Computed values

We ran r²SCAN on Au substituting for Ni (site 2 of 3) in Y2Ni4Ge3Si in No. 115 (1 in 16) and found that its electronic density of states near the Fermi level (within about 0.4 eV) is 0.481 states/eV per atom.
When N substituting for B in Sc2Rh5ZnB2 in No. 127 (1 in 8) is calculated with GGA-PBEsol, the electronic density of states near the Fermi level (within about 0.4 eV) is 0.357 states/eV per atom.
We ran r²SCAN on Nb23ReAl8 in I-4m2 and found that its electronic density of states near the Fermi level (within about 0.4 eV) is 1.120 states/eV per atom.
We ran GGA-PBEsol on Ta3Mo8 in C2/m and found that its electronic density of states near the Fermi level (within about 0.4 eV) is 0.493 states/eV per atom.
We ran TASK on Au2Ag5Zn4 in No. 12 and found that its electronic density of states near the Fermi level (within about 0.4 eV) is 0.208 states/eV per atom.
We ran r²SCAN on TaPd2Cu in No. 123 and found that its electronic density of states near the Fermi level (within about 0.4 eV) is 0.583 states/eV per atom.
We ran GGA-PBEsol on a neutral Cr-on-Sn antisite defect in CrSnO4 in No. 119 (30-atom cell) and found that its electronic density of states near the Fermi level (within about 0.4 eV) is 0.298 states/eV per atom, its spin polarization P close to the Fermi level is 99.02 %, its net spin magnetic moment per cell is 12 μB and its largest local magnetic moment (spin contribution) is 1.872 μB.
When Mn substituting for Mg in MgLa5Sc2 in No. 107 (1 in 4) is calculated with GGA-PBEsol, the electronic density of states near the Fermi level (within about 0.4 eV) is 1.333 states/eV per atom, the spin polarization P close to the Fermi level is -0.64 %, the net spin magnetic moment per cell is 3.393 μB and the largest local magnetic moment (spin contribution) is 4.029 μB.
When a neutral Pt-on-As antisite defect in Pt5GaAs in No. 123 (28-atom cell) is calculated with HSE, the electronic density of states near the Fermi level (within about 0.4 eV) is 0.392 states/eV per atom.
We ran optB88-vdW on Pt5TlAs in No. 123 and found that its electronic density of states near the Fermi level (within about 0.4 eV) is 0.257 states/eV per atom.
When Ni substituting for Si in ScPd5Si in No. 123 (1 in 4) is calculated with GGA-PBEsol, the electronic density of states near the Fermi level (within about 0.4 eV) is 0.570 states/eV per atom, the spin polarization P close to the Fermi level is -9.53 %, the net spin magnetic moment per cell is 0.692 μB and the largest local magnetic moment (spin contribution) is 0.456 μB.
When S substituting for As in In2AsSb in No. 129 (1 in 8) is calculated with HSE, the electronic density of states near the Fermi level (within about 0.4 eV) is 0.301 states/eV per atom.